crystal, case, functional, remark, stable charge state across the Si0.75Ge0.25 band gap [e]
a Si dangling bond (backed by three Si) with Sb in place of the Si near the interface of SiO2 on Si0.75Ge0.25(001) strained to Si, 0.8 Å into the Si0.75Ge0.25 from interface 2, HSE06, one site in one model; shallow levels aren't counted, 0.00
O vacancy near the HfO2/SiO2/Si0.75Ge0.25(001) interface (Si0.75Ge0.25 strained to Si), "within the amorphous SiO2 network, 0.9 Å beyond interface 1, where the upper (001) surface of Si0.75Ge0.25 joins it", TASK, one site in one model; shallow levels aren't counted, 0.00